First-principles data

Formula; System; Functional; Remark; Combined adsorption energy E_ads of both molecules in the pre-reaction complex (negative if favourable) [eV]
amorphous SiO2 terminated by -OSi(CH₃)₃ at 2.1 nm⁻² and -OH at 2.1 nm⁻²; etch step (*O)3Si(OH) + HF(g) + NH3(g) → (*O)3SiF + H2O(g) + NH3(g) (HF replacing OH, with NH3 as the proton's relay), at the Si atom initially coordinated to four O atoms at 1.60, 1.61, 1.62 and 1.65 Å, breaking the 1.62 Å bond, 1.45 nm² supercell; HSE06-D3(BJ)//r2SCAN+rVV10 with a CCSD(T) cluster correction; "not checked against measurements; a proton is already shared or passed in the adsorbed state; one patch of a glass that a learned potential made; one site of one small amorphous model"; -1.21